DFT results

NaLi2CuBr4 (I-42m); r2SCAN+rVV10; effective mass of electrons 0.36 mₑ
cadmium tin chloride Cd2SnCl8 (#121); r2SCAN+rVV10; effective mass of electrons 0.59 mₑ
Li3LaSm2Se6 (C2/m); r²SCAN; effective mass of electrons 0.48 mₑ
barium copper oxide BaCu2O2 (#141); r²SCAN; effective mass of electrons 0.38 mₑ
Hg2SiSe4 (#82); r2SCAN+rVV10; effective mass of electrons 0.15 mₑ
thallium calcium protactinium sulfide Tl3Ca2PaS6 (#12); r2SCAN+rVV10; effective mass of electrons 29.00 mₑ
C26H24Cd2N6O14 (#2); r2SCAN+rVV10; effective mass of electrons 43.00 mₑ
barium magnesium bismuth hydride BaMgBiH (#156); r2SCAN+rVV10; effective mass of electrons 0.26 mₑ
potassium silver gold fluoride KAgAu2F8 (#82); r²SCAN; effective mass of electrons 4.20 mₑ
scheelite-type strontium molybdate; r²SCAN; effective mass of electrons 2.80 mₑ
C12H15NO5 (P21); r2SCAN+rVV10; effective mass of electrons 11.00 mₑ
FeBa3Ge5O14 (#5); r2SCAN+U; effective mass of electrons 0.42 mₑ
lanthanum indium chromium sulfide La3InCrS7 (#1); r²SCAN; effective mass of electrons 8.00 mₑ
LiAlF4 (lithium tetrafluoroaluminate) (#14); r²SCAN; effective mass of electrons 0.62 mₑ
Nd(NO3)3·6H2O (#2); r2SCAN+rVV10; effective mass of electrons 23.00 mₑ
magnesium platinum iridium oxide MgPtIrO6 (#163); r²SCAN; effective mass of electrons 6.40 mₑ
RbFeMo2O8 (rubidium iron molybdate) (#147); r2SCAN+U; effective mass of electrons 3.80 mₑ
iron hafnium tin oxide Fe2HfSnO6 (#1); r2SCAN+U; effective mass of electrons 0.40 mₑ
Fr3NbTeS3 (R3m); r2SCAN+rVV10; effective mass of electrons 1.30 mₑ
C7H5ClN2O3 (#14); r2SCAN+rVV10; effective mass of electrons 22.00 mₑ
TlZr2TaO8 (Cmmm); r²SCAN; effective mass of electrons 0.46 mₑ
Cu6Br5Cl (P3m1); r2SCAN+rVV10; effective mass of electrons 0.31 mₑ
NdHoH2Cl4 (P-6m2); r2SCAN+rVV10; effective mass of electrons 3.60 mₑ
FrHPO3F (P-1); r²SCAN; effective mass of electrons 0.45 mₑ